Simulation summary

formula	case	method	remark	result
amorphous Ga-Zn oxide (Ga:Zn = 1:1)	O atom (bonded to 1 Ga and 2 Zn; 3.21 Å from the defect) at an O vacancy holding one H (charge -1; as H on metal; the missing O was bonded to 1 Ga and 3 Zn; nearest metals Ga at 1.8 Å, Zn at 2.6 Å, Zn at 2.6 Å, Zn at 2.7 Å and Ga at 2.8 Å)	HSE06 on r²SCAN geometries	such values missed their lab check; a learned potential made the glass; metals trap two of the electrons; includes a lasting rearrangement of the glass	quadrupole coupling C_Q of ¹⁷O 5.65 MHz
a-In–Ga–Zn–O with cation ratio In:Ga:Zn = 1:4:1	O atom (bonded to 3 Ga; 3.13 Å from the defect) at an O vacancy (charge 0; the missing O was bonded to 1 In and 2 Ga; nearest metals Ga at 1.8 Å, In at 1.8 Å, Ga at 2.6 Å, Ga at 3.3 Å and Ga at 3.3 Å)	LAK on r²SCAN geometries	such values missed their lab check; a learned potential made the glass	quadrupole coupling C_Q of ¹⁷O 3.47 MHz
amorphous In-Ga-Zn oxide (In:Ga:Zn = 1:1:2)	O atom (neighbours Ga at 1.93 Å (which has 4 O), Zn at 1.97 Å (3 O), Zn at 1.99 Å (4 O), Zn at 2.05 Å (4 O); 2.57 Å from the defect) at an O vacancy holding one H (charge +1; as H on metal; the missing O was bonded to 2 In and 2 Zn; nearest metals Zn at 1.7 Å, In at 2.2 Å, In at 2.5 Å, Zn at 2.7 Å and Ga at 3.2 Å)	LAK on r²SCAN geometries	such values missed their lab check; a learned potential made the glass	quadrupole coupling C_Q of ¹⁷O 2.64 MHz; field-gradient asymmetry η 0.43
a-In–Ga–Zn–O with cation ratio In:Ga:Zn = 2:3:1	O atom (bonded to 3 Ga; 2.75 Å from the defect) at interstitial H (charge -1; as H on metal; nearest metals Ga at 1.5 Å, Ga at 2.4 Å, Ga at 2.8 Å, Ga at 3.1 Å and Ga at 3.3 Å)	r2SCAN	such values missed their lab check; a learned potential made the glass; usually not the lowest form at this charge; includes a lasting rearrangement of the glass	quadrupole coupling C_Q of ¹⁷O 4.50 MHz; field-gradient asymmetry η 0.79
a-In–Ga–Zn–O with cation ratio In:Ga:Zn = 5:1:3	O atom (bonded to 2 In and 2 Zn; 2.79 Å from the defect) at an O vacancy holding one H (charge +1; as H on metal; the missing O was bonded to 2 In and 2 Zn; nearest metals Zn at 1.8 Å, In at 2.2 Å, In at 2.2 Å, Zn at 2.9 Å and Zn at 3.5 Å)	LAK on r²SCAN geometries	such values missed their lab check; a learned potential made the glass	quadrupole coupling C_Q of ¹⁷O 3.70 MHz
non-crystalline InGaZnO$_4$ formed by cooling at 3 kelvin per picosecond	O atom (bonded to 3 In and 1 Ga; 3.27 Å from the defect) at interstitial H (charge +1; as a hydroxyl; nearest metals Ga at 2.4 Å, Zn at 2.5 Å, In at 2.6 Å, In at 3.1 Å and Zn at 3.1 Å)	HSE06 on r²SCAN geometries	such values missed their lab check; a learned potential made the glass	quadrupole coupling C_Q of ¹⁷O 3.11 MHz
amorphous oxide of In and Ga in the atomic ratio 1:5	O atom (bonded to 1 In and 2 Ga; 3.98 Å from the defect) at an O vacancy holding one H (charge -1; as H on metal; the missing O was bonded to 1 In and 2 Ga; nearest metals Ga at 1.3 Å, Ga at 2.0 Å, In at 2.2 Å, Ga at 3.5 Å and Ga at 3.6 Å)	r2SCAN	such values missed their lab check; a learned potential made the glass; metals trap two of the electrons, and in HSE06 such forms are almost never as stable as charge +1	quadrupole coupling C_Q of ¹⁷O 5.16 MHz; field-gradient asymmetry η 0.31
a-In–Ga–Zn–O with cation ratio In:Ga:Zn = 2:1:1	O atom (bonded to 4 In; 3.34 Å from the defect) at an O vacancy (charge 0; the missing O was bonded to 1 In, 2 Ga and 1 Zn; nearest metals Ga at 1.6 Å, Ga at 1.6 Å, In at 2.2 Å, Zn at 2.4 Å and In at 3.7 Å)	r2SCAN	such values missed their lab check; a learned potential made the glass; the sign means little, as η is near 1	quadrupole coupling C_Q of ¹⁷O 1.93 MHz; field-gradient asymmetry η 0.94
amorphous In-Ga-Zn oxide (In:Ga:Zn = 3:1:2)	O atom (bonded to 1 In, 2 Ga and 1 Zn; 3.99 Å from the defect) at interstitial H (charge +1; as a hydroxyl; nearest metals In at 2.4 Å, In at 2.4 Å, Ga at 2.4 Å, Zn at 2.6 Å and Zn at 3.2 Å)	LAK on r²SCAN geometries	such values missed their lab check; a learned potential made the glass	quadrupole coupling C_Q of ¹⁷O -2.60 MHz
amorphous oxide of Ga and Zn in the atomic ratio 2:1	O atom (bonded to 3 Ga; 3.50 Å from the defect) at an O vacancy (charge 0; the missing O was bonded to 2 Ga and 1 Zn; nearest metals Ga at 1.4 Å, Ga at 1.6 Å, Zn at 2.4 Å, Ga at 3.1 Å and Ga at 3.3 Å)	r2SCAN	such values missed their lab check; a learned potential made the glass	quadrupole coupling C_Q of ¹⁷O 5.22 MHz; field-gradient asymmetry η 0.15
In$_2$O$_3$ (amorphous)	O atom (bonded to 4 In; 3.92 Å from the defect) at interstitial H (charge -1; as a hydroxyl; nearest metals In at 2.6 Å, In at 2.7 Å, In at 2.7 Å, In at 2.9 Å and In at 3.5 Å)	LAK on r²SCAN geometries	such values missed their lab check; a learned potential made the glass; it may ionize in a larger cell; metals trap two of the electrons, and in HSE06 such forms are almost never as stable as charge +1; includes a lasting rearrangement of the glass	quadrupole coupling C_Q of ¹⁷O 2.97 MHz
amorphous In-Zn oxide (In:Zn = 1:5)	O atom (bonded to 1 In and 3 Zn; 2.93 Å from the defect) at an O vacancy holding two H (charge 0; as two H on metals; the missing O was bonded to 2 In and 2 Zn; nearest metals Zn at 2.1 Å, Zn at 2.1 Å, In at 2.2 Å, In at 2.8 Å and Zn at 3.2 Å)	r2SCAN	such values missed their lab check; a learned potential made the glass	quadrupole coupling C_Q of ¹⁷O -3.28 MHz; field-gradient asymmetry η 0.78
a-In–Ga–Zn–O with cation ratio In:Ga:Zn = 2:1:3	O atom (bonded to 4 Zn; 3.70 Å from the defect) at an O vacancy with one H 3.7 Å away (charge +1; as H on metal; the missing O was bonded to 3 In and 2 Zn; the metals nearest to the vacant site are Zn at 2.2 Å, In at 2.2 Å, In at 2.3 Å, In at 2.5 Å and Zn at 2.5 Å)	HSE06 on r²SCAN geometries	such values missed their lab check; a learned potential made the glass; the sign means little, as η is near 1	quadrupole coupling C_Q of ¹⁷O 1.89 MHz
amorphous In-Zn oxide (In:Zn = 1:3)	O atom (bonded to 2 In and 2 Zn; to 1 In and 3 Zn without the defect; 3.61 Å from the defect) at interstitial H (charge +1; as a hydroxyl; nearest metals Zn at 2.4 Å, Zn at 2.4 Å, Zn at 2.5 Å, Zn at 2.5 Å and In at 3.0 Å)	HSE06 on r²SCAN geometries	such values missed their lab check; a learned potential made the glass; includes a lasting rearrangement of the glass	quadrupole coupling C_Q of ¹⁷O 4.98 MHz
amorphous Ga-Zn oxide (Ga:Zn = 1:2)	O atom (bonded to 1 Ga and 3 Zn; 3.72 Å from the defect) at an O vacancy (charge +2; the missing O was bonded to 1 Ga and 2 Zn; nearest metals Zn at 1.8 Å, Ga at 1.9 Å, Zn at 2.2 Å, Ga at 3.1 Å and Zn at 3.4 Å)	HSE06 on r²SCAN geometries	such values missed their lab check; a learned potential made the glass; includes a lasting rearrangement of the glass	quadrupole coupling C_Q of ¹⁷O 2.74 MHz
amorphous oxide of In and Zn in the atomic ratio 1:2	O atom (bonded to 3 In and 2 Zn at 2.06 to 2.44 Å), no defects, quench #7	HSE06 on r²SCAN geometries	such values missed their lab check; a learned potential made the glass	quadrupole coupling C_Q of ¹⁷O 1.36 MHz
a-In–Ga–Zn–O with cation ratio In:Ga:Zn = 1:3:6	O atom (neighbours Zn at 2.04 Å (which has 5 O), Zn at 2.07 Å (4 O), In at 2.08 Å (5 O), Zn at 2.15 Å (4 O); 2.41 Å from the defect) at an O vacancy (charge +2; the missing O was bonded to 1 In and 3 Zn; nearest metals Zn at 2.2 Å, Zn at 2.2 Å, Zn at 2.3 Å, In at 2.4 Å and Zn at 3.0 Å)	LAK on r²SCAN geometries	such values missed their lab check; a learned potential made the glass; includes a lasting rearrangement of the glass	quadrupole coupling C_Q of ¹⁷O -2.14 MHz; field-gradient asymmetry η 0.54
amorphous oxide of In and Ga in the atomic ratio 1:2	O atom (bonded to 3 In and 1 Ga; 3.72 Å from the defect) at an O vacancy holding one H (charge +1; as H on metal; the missing O was bonded to 3 Ga; nearest metals Ga at 1.9 Å, Ga at 2.3 Å, Ga at 2.7 Å, Ga at 2.9 Å and Ga at 2.9 Å)	LAK on r²SCAN geometries	such values missed their lab check; a learned potential made the glass; the sign means little, as η is near 1	quadrupole coupling C_Q of ¹⁷O 1.61 MHz
amorphous oxide of Ga and Zn in the atomic ratio 5:1	O atom (bonded to 2 Ga and 1 Zn; 3.04 Å from the defect) (the higher in coupling of 2 such) at an O vacancy with one H 2.9 Å away (charge -1; as H on metal; the missing O was bonded to 3 Ga; the metals nearest to the vacant site are Ga at 1.5 Å, Ga at 1.6 Å, Ga at 2.1 Å, Ga at 3.1 Å and Ga at 3.5 Å)	r2SCAN	such values missed their lab check; a learned potential made the glass; metals trap two of the electrons	quadrupole coupling C_Q of ¹⁷O 5.88 MHz; field-gradient asymmetry η 0.56
a-In–Ga–Zn–O with cation ratio In:Ga:Zn = 1:3:2	O atom (bonded to 1 Ga and 3 Zn; to 1 Ga and 2 Zn without the defect; 3.37 Å from the defect) at an O vacancy with one H 3.9 Å away (charge -1; as H on metal; the missing O was bonded to 1 Ga and 3 Zn; the metals nearest to the vacant site are Ga at 1.6 Å, Zn at 1.6 Å, Ga at 2.0 Å, Ga at 3.2 Å and Ga at 3.3 Å)	LAK on r²SCAN geometries	such values missed their lab check; a learned potential made the glass; it may ionize in a larger cell; metals trap two of the electrons, and in HSE06 such forms are almost never as stable as charge +1	quadrupole coupling C_Q of ¹⁷O -3.88 MHz
amorphous oxide of In and Zn in the atomic ratio 2:1	O atom (bonded to 2 In and 2 Zn at 2.04 to 2.31 Å), no defects, quench #7	HSE06 on r²SCAN geometries	such values missed their lab check; a learned potential made the glass	quadrupole coupling C_Q of ¹⁷O -3.18 MHz
a-In–Ga–Zn–O with cation ratio In:Ga:Zn = 10:1:1	O atom (bonded to 3 In and 1 Zn; 2.75 Å from the defect) at an O vacancy holding one H (charge +1; as H on metal; the missing O was bonded to 1 In, 1 Ga and 1 Zn; nearest metals Ga at 1.8 Å, Zn at 2.0 Å, In at 2.2 Å, In at 3.3 Å and In at 3.7 Å)	HSE06 on r²SCAN geometries	such values missed their lab check; a learned potential made the glass; the structure isn't a minimum in HSE06; the sign means little, as η is near 1	quadrupole coupling C_Q of ¹⁷O 2.08 MHz
amorphous In-Ga oxide (In:Ga = 2:1)	O atom (bonded to 1 In and 2 Ga; 2.59 Å from the defect) at interstitial H (charge -1; as H on metal; nearest metals In at 1.8 Å, In at 2.3 Å, Ga at 2.5 Å, In at 3.2 Å and Ga at 3.5 Å)	LAK on r²SCAN geometries	such values missed their lab check; a learned potential made the glass; usually not the lowest form at this charge	quadrupole coupling C_Q of ¹⁷O 5.10 MHz
a-In–Ga–Zn–O with cation ratio In:Ga:Zn = 5:1:6	O atom (bonded to 2 In and 2 Zn; 3.06 Å from the defect) at an O vacancy holding one H (charge +1; as H on metal; the missing O was bonded to 4 Zn; nearest metals Zn at 1.9 Å, Zn at 1.9 Å, Zn at 1.9 Å, Zn at 2.2 Å and Ga at 3.4 Å)	r2SCAN	such values missed their lab check; a learned potential made the glass; the sign means little, as η is near 1	quadrupole coupling C_Q of ¹⁷O -1.34 MHz; field-gradient asymmetry η 0.93
amorphous In-Ga oxide (In:Ga = 1:1)	O atom (bonded to 2 In and 1 Ga; 3.77 Å from the defect) at interstitial H (charge -1; as H on metal; nearest metals Ga at 1.5 Å, Ga at 1.7 Å, Ga at 2.9 Å, In at 3.0 Å and In at 3.3 Å)	LAK on r²SCAN geometries	such values missed their lab check; a learned potential made the glass; usually not the lowest form at this charge	quadrupole coupling C_Q of ¹⁷O 6.14 MHz
a-In–Ga–Zn–O with cation ratio In:Ga:Zn = 3:2:1	O atom (bonded to 2 In and 1 Ga; 3.13 Å from the defect) at an O vacancy (charge 0; the missing O was bonded to 2 In and 2 Ga; nearest metals Ga at 1.7 Å, Ga at 1.8 Å, In at 2.0 Å, In at 2.4 Å and In at 3.5 Å)	LAK on r²SCAN geometries	such values missed their lab check; a learned potential made the glass; includes a lasting rearrangement of the glass	quadrupole coupling C_Q of ¹⁷O 5.34 MHz
amorphous oxide of Ga and Zn in the atomic ratio 1:5	O atom (bonded to 4 Zn at 1.95 to 2.08 Å), no defects, quench #3	r2SCAN	such values missed their lab check; a learned potential made the glass	quadrupole coupling C_Q of ¹⁷O 1.72 MHz; field-gradient asymmetry η 0.39
a-In–Ga–Zn–O with cation ratio In:Ga:Zn = 2:1:2	O atom (bonded to 1 In, 1 Ga and 1 Zn; to 2 In, 1 Ga and 1 Zn without the defect; 3.29 Å from the defect) at an O vacancy (charge 0; the missing O was bonded to 2 In and 1 Zn; nearest metals In at 1.9 Å, Zn at 2.3 Å, Zn at 2.6 Å, In at 2.7 Å and Zn at 3.2 Å)	r2SCAN	such values missed their lab check; a learned potential made the glass; it may ionize in a larger cell	quadrupole coupling C_Q of ¹⁷O 5.13 MHz; field-gradient asymmetry η 0.55
amorphous In-Ga-Zn oxide (In:Ga:Zn = 3:1:1)	O atom (bonded to 1 In and 3 Zn; 3.29 Å from the defect) at an O vacancy holding one H (charge -1; as H on metal; the missing O was bonded to 2 In and 2 Zn; nearest metals Zn at 1.8 Å, Zn at 1.9 Å, In at 2.1 Å, In at 2.6 Å and Zn at 3.7 Å)	HSE06 on r²SCAN geometries	such values missed their lab check; a learned potential made the glass; it may ionize in a larger cell; metals trap two of the electrons, and in HSE06 such forms are almost never as stable as charge +1	quadrupole coupling C_Q of ¹⁷O 1.15 MHz
amorphous oxide of In and Zn in the atomic ratio 5:1	O atom (bonded to 2 In and 2 Zn at 1.97 to 2.21 Å), no defects, quench #5	HSE06 on r²SCAN geometries	such values missed their lab check; a learned potential made the glass	quadrupole coupling C_Q of ¹⁷O 1.82 MHz
a-In–Ga–Zn–O with cation ratio In:Ga:Zn = 4:1:1	O atom (bonded to 2 In, 1 Ga and 1 Zn; 3.23 Å from the defect) at an O vacancy (charge 0; the missing O was bonded to 2 In and 1 Ga; nearest metals In at 1.3 Å, In at 1.9 Å, Ga at 2.6 Å, Zn at 3.1 Å and In at 3.9 Å)	LAK on r²SCAN geometries	such values missed their lab check; a learned potential made the glass	quadrupole coupling C_Q of ¹⁷O 2.64 MHz
Ga$_2$O$_3$ (amorphous)	O atom (bonded to 3 Ga; 2.93 Å from the defect) at an O vacancy (charge 0; the missing O was bonded to 3 Ga; nearest metals Ga at 1.4 Å, Ga at 1.6 Å, Ga at 2.3 Å, Ga at 3.1 Å and Ga at 3.6 Å)	HSE06 on r²SCAN geometries	such values missed their lab check; a learned potential made the glass	quadrupole coupling C_Q of ¹⁷O 6.54 MHz